Simulation summary

| crystal | symmetry | system | functional | remark | result | experiment |
|---|---|---|---|---|---|---|
| gas-phase reaction Si(CH3)3(NHSi(CH3)3) + Si(OH)(OSiH3)3 → Si(OH)(CH3)3 + Si(CH3)3(NHSi(OSiH3)3) | - | second reactant: a molecular model of a lone silanol; surface modeled: silica | r²SCAN-D4//ωB97X-D3(BJ) | not checked against measurements | reaction enthalpy at 298 K -9.8 kJ/mol | - |
| CO/θ-TaN(0001), bare Ta termination | - | coverage 1.12 per nm², intact | r²SCAN+rVV10 | a lower site may have been missed; the surface is metastable, as it has a lower form | net Bader charge on the adsorbate -1.70 e; work function change on adsorption -0.15 eV | - |
| α-cristobalite SiO2(101) surface with a single-silanol density of 4.9 nm⁻² | - | reaction O-GaEt2* + NH3 → O-GaEt(NH2)* + C2H6 (co-reactant's ligand exchange; following O-H* + GaEt3 → O-GaEt2* + C2H6; the grafted Ga is bonded to one O and one OH of the surface), 1.63 nm² cell | RPBE//r²SCAN+rVV10 | not checked against measurements | adsorption energy before reaction (negative if bound) -0.73 eV; reaction energy (from the separated reactants to the separated products) -0.79 eV; reaction energy (from the separated reactants to the separated products, at the best site found) -0.91 eV; reaction energy (from the separated reactants to the adsorbed products, before desorption) -0.53 eV; desorption energy of the gaseous product -0.26 eV | - |
| electron-capture-induced dissociation of vapor-phase Li(OAc) into OAc and Li⁻ | - | - | B2GP-PLYP-D3(BJ)//ωB97X-D3(BJ) | not checked against measurements | thermochemical threshold energy at 0 K 4.70 eV | - |
| reaction Rh(hfac)(CO)2(g) + 8/7 (CH3)3CNH2(g) → Rh(s) + 45/14 C2H2(g) + 8/7 HCN(g) + 4 CO(g) + 6 HF(g) | - | hfac: hexafluoroacetylacetonate | rev-vdW-DF2 | this method missed its lab check, putting depositions too far uphill | electronic reaction energy 12.09 eV; reaction free energy with each gas at 1 bar (200 °C) 2.06 eV; reaction free energy with each gas at 1 bar (300 °C) 0.18 eV; reaction free energy with each gas at 1 bar (400 °C) -1.69 eV | - |
| bare Cu(111) | - | surface Cu atom (bonded to 9 Cu, and to I of the adsorbate; level with the adsorbate-free surface's top heavy atom; one of 2 alike) beside intact adsorbed EtI, coverage 1.14 per nm² | PBEsol ΔSCF on r²SCAN+rVV10 geometries | its lab check passed, but had no case like this | core-level Cu 2p3/2 binding energy (from the Fermi level, calibrated to one measured line) 932.70 eV; core-level Cu 2p3/2 binding-energy shift (relative to the substrate's own line) -0.11 eV | - |
| zinc telluride | - | Si interstitial (Si_i), in the growth that favours it most, with chemical potentials relative to the elements of 0 eV for Si | r²SCAN+rVV10 with HSE06 band edges | a lower state may be missing; not checked against measurements | formation energy with Fermi level at valence band top (charge +2) 1.69 eV; formation energy with Fermi level at valence band top (charge +1) 2.87 eV; formation energy with Fermi level at valence band top (charge 0) 4.00 eV; formation energy with Fermi level at valence band top (charge -1) 5.69 eV; formation energy with Fermi level at valence band top (charge -2) 7.57 eV; formation energy with Fermi level in mid gap 4.00 eV | - |
| Ru2CaAs2 | I4/mmm, No. 139 | r2SCAN structure | LAK + Boltzmann transport with a constant relaxation time | the same calculation in r2SCAN missed its lab check on Hall coefficients for a constant mean free path | ordinary weak-field Hall coefficient at 295 K (negative if electron-like) (field along a) 3.94 ×10⁻¹⁰ m³/C; ordinary weak-field Hall coefficient at 295 K (negative if electron-like) (field along c) -1.98 ×10⁻¹⁰ m³/C; ordinary weak-field Hall coefficient at 295 K (negative if electron-like) (averaged over directions) 1.97 ×10⁻¹⁰ m³/C | - |
| oxygen vacancy near the a-Al2O3/a-InGaZnO4 interface | - | 2.4 Å into the amorphous InGaZnO4 from interface 1 | TASK | one site in one model; a metastable level in HSE06; the glass itself may hold the carrier; the same calculation in HSE06 missed its lab check | transition level above valence band of amorphous InGaZnO4 (+1/0) 1.50 eV | - |
| gaseous SiCl3OCH(CH3)2 | - | - | PBE0-D3(BJ) | - | dipole moment 2.27 D; HOMO energy -8.84 eV; calculated HOMO-LUMO gap 8.42 eV; zero-point energy 275.2 kJ/mol; standard entropy at 298 K 432 J/(mol K) | - |
| clean (0001) face of Al2O3 in the alpha phase | - | Al atom (in CH3Al; bonded to C, and to 3 O of the surface) of reacted AlHMe2 (split into CH3Al (on O), H (on Al) and CH3 (on Al)), coverage 0.73 per nm² | HSE06 ΔSCF on r²SCAN+rVV10 geometries | its lab check passed, but had no case like this; other products may be lower | core-level Al 2p3/2 binding-energy shift (relative to the substrate's own line) 0.24 eV | - |
| the gas-phase dissociative ionization e⁻ + BF(OH)2 → B(OH)2⁺ + F + 2 e⁻ | - | - | ωB97M-V//ωB97X-D3(BJ) | not checked against measurements | thermochemical threshold energy at 0 K 13.90 eV | - |
| amorphous Si3N4 film surface with NH2 and NH site densities of 4.3 and 4.3 nm⁻², respectively | - | reaction N-H* + HfCp2Cl2 → N-Hf(C5H5)2Cl* + HCl (HfCp2Cl2 = dichlorobis(cyclopentadienyl)hafnium) at a full inhibitor layer of acetic acid (bound by AcOH + NH2* → C2H3O2* + NH3; 4.3 per nm²), 1.16 nm² cell | ωB97M-V//r²SCAN+rVV10 | not checked against measurements; a spectator ligand has slipped on or left its metal; its edge-sharing tetrahedra may be unusually reactive; one patch of a glass that a learned potential made; the slab has a lower form | reaction energy (from the separated reactants to the adsorbed products) 2.49 eV | - |
| dangling bond on an In atom bonded to two P and one O, close to the interface of In-terminated InP(001) with Al2O3 | - | 0.5 Å into the InP from interface 1, the upper cation-terminated (001) face of InP against Al2O3, total charge 0, reaction: In• + H2 → In-H + H | r2SCAN | one path at one site in one model; the released atom ends up bonded, not free; not checked against measurements | forward barrier 1.17 eV | - |
| gas-phase reaction AsH2(OMe) → AsH3 + HCHO | - | - | ωB97M-V//PBE0-D3(BJ) | not checked against measurements | activation enthalpy at 298 K (one step) 291.1 kJ/mol; Gibbs energy of activation at 298 K and 1 bar (one step) 292 kJ/mol; Gibbs energy of activation at 500 K and 1 bar (one step) 292 kJ/mol; Gibbs energy of activation at 700 K and 1 bar (one step) 293 kJ/mol | - |
| a-HfO2/a-Al2O3 stack | - | O atom (bonded to 3 Al at 1.80 to 1.86 Å; 4.1 Å from the defect's centre; 2.8 Å into the amorphous Al2O3 from the interface) at interstitial H (charge -1; 0.1 Å into the amorphous HfO2 from the interface) in a stack | PBEsol ΔSCF on HSE06 geometries | atoms' shifts narrowly missed their lab check; one small model of the interface; includes a wider rearrangement of the stack | core-level O 1s binding-energy shift (relative to the same atom without the defect) -0.09 eV; initial-state part of the O 1s shift (relative to the same atom without the defect) -0.15 eV; final-state (screening) part of the O 1s shift (relative to the same atom without the defect) 0.06 eV | - |
| vanadium disilicide (10-11) | P6222, No. 180 | outer planes as cut: V/VSi/Si/Si2 at depths of 0.0/0.6/1.1/1.7 Å | rev-vdW-DF2 | not checked against measurements | surface energy (at mid-range chemical potentials) 3.02 J/m2; surface energy (Si-poor limit) 2.95 J/m2; surface energy (Si-rich limit) 3.09 J/m2 | - |
| c-diindium trioxide | - | Ni-for-In substitution (Ni_In), charge +1, on the In site with 6 O at 2.18 Å, atom: In with 6 O at 2.11 to 2.23 Å, 3.8 Å from the defect | HSE06 ΔSCF on r²SCAN geometries | such values missed their lab check, which had only other elements | core-level In 3d binding-energy shift (relative to the same site in the perfect crystal) 0.35 eV; core-level In 3d binding-energy shift (relative to the mean over In's sites in the perfect crystal) 0.36 eV | - |
| reaction Al(CH3CH(CH2)CH3)2(CH3O)* → Al(CH3CH(CH2)CH3)(CH3O)* + CH3CH(CH2)CH3* on Al-terminated Al3Ta(110) | - | - | RPBE//rev-vdW-DF2 | this method puts whole depositions too far uphill; a bond is so stretched that an adsorbate may be little more than its pieces | reaction energy (each species adsorbed separately) -0.10 eV | - |
| vacuum-separated Hf0.5Zr0.5O2 (010) slab containing 6 cation layers and constructed from the monoclinic structure (space group P21/c) | - | Hf and Zr in alternate planes, with 2 HCl taken up on each face per 27 Å² cell | r²SCAN on r²SCAN+rVV10 geometries | not checked against measurements | surface energy (mean of both faces, relative to the crystal and free HCl at 0 K) -0.10 J/m2; energy relative to the bulk monoclinic (P21/c) phase and free HCl at 0 K -28.5 meV per cation; energy change from the bare film (per HCl taken up, negative if favorable) -1.300 eV | - |
| elemental silicon | - | substitutional Mg impurity (Mg_Si), in its lowest form at each charge | HSE06 | the spin is unsure | transition level above valence band (+1/0) 0.22 eV; pressure coefficient of the transition level's height above the valence band (+1/0) -6 meV/GPa; pressure coefficient of the transition level's depth below the conduction band (+1/0) -12 meV/GPa | Si (Fd-3m): defect level below the conduction band 108 meV (for Mg, donor, thermal ionisation energy) |
| clean W(110) | - | reaction Hf(NMe2)4 → C8H23HfN4* + H* (by C-H scission; Hf(NMe2)4 = tetrakis(dimethylamido)hafnium) at a full inhibitor layer of diethyl sulfide (bound by Et2S → C2H5S* + C2H5*; 2.7 per nm²), less one molecule per cell,, 1.48 nm² cell | rev-vdW-DF2//r²SCAN+rVV10 | not checked against measurements; an unconfirmed saddle; the inhibitors move aside, over an unknown barrier | transition-state energy (relative to the separated reactants) -0.25 eV; activation barrier (from the adsorbed state) 0.56 eV; shift of the transition-state energy by the inhibitor (inhibited less uninhibited surface, each at its best site) 2.79 eV | - |
| SiMe2(NMe2)2 adsorbed on fluorinated monoclinic ZrO2(-111), with 18.0 F per nm² | - | coverage 0.75 per nm², intact | r²SCAN+rVV10 | the surface is metastable, as it has a lower form; a bond of the surface opens | shortest bond from adsorbate N to surface Zr 2.37 Å; largest change in Si-N bond length on adsorption 0.079 Å; largest change in C-N bond length on adsorption 0.047 Å; largest change in Si-C bond length on adsorption -0.022 Å | - |
| reaction in which the OH⁻ anion, accompanied by the N(CH3)4⁺ cation, splits the Si–O bond of Si(CH3)(OH)2–OSiH3 (a cluster model of a low-permittivity organosilicate) in water | - | 3 further explicit waters, etchant at 1 mol/L, its parts already together, associative path | LC-ωPBE-D3(BJ)/SMD//B3LYP-D4 | this method missed its lab check | Gibbs energy barrier at 25 °C (largest rise from the reactants or any minimum reached first) 66.4 kJ/mol; log10 of the Eyring rate per bond in s⁻¹ (25 °C, 1 mol/L of preassociated etchant) 1.2 | - |